Formula & Symmetry & System & Theory & Remark & Result \\
\hline
4H-carborundum & No. 186 & silicon-on-carbon antisite defect neighboring a silicon-on-carbon antisite defect (Si_C–Si_C), 4H polytype, charge +1, Cs symmetry, local vibrational mode: the highest of 3, in a phonon gap & r2SCAN meta-GGA & its lab check passed, but had no case like this & Δω_harm (²⁸Si→³⁰Si at defect Si) -3.8 cm⁻¹ \\
wurtzite GaN & P63mc & B on Ga's site next to P on N's site, charge 0, Cs symmetry, local vibrational mode: the highest of 7 & r2SCAN meta-GGA & - & change in harmonic wavenumber when the defect's boron-11 atom is replaced by boron-10 28.5 cm⁻¹ \\